First-principles data

With r2SCAN + T-matrix and Boltzmann transport, we obtain for an Y atom occupying a C lattice site in 4H-silicon carbide (polytype 4H, site C(k), defect charge +2, unpaired electrons: 1, Y off-site after relaxation, defect density 1e20 cm^-3, scattering by free carriers excluded) (remark: this method missed its lab check on dopants that give free carriers; leaves out scattering by the defect's spin or reorientation) an average phonon-defect scattering rate at 2 THz due to the mass difference only of 0.64 ns⁻¹, an average phonon-defect scattering rate at 3 THz due to the mass difference only of 4.4 ns⁻¹, an average phonon-defect scattering rate at 4 THz due to the mass difference only of 24 ns⁻¹, an average phonon-defect scattering rate at 6 THz due to the mass difference only of 340 ns⁻¹, an average phonon-defect scattering rate at 8 THz due to the mass difference only of 100 ns⁻¹ and an average phonon-defect scattering rate at 12 THz due to the mass difference only of 70 ns⁻¹.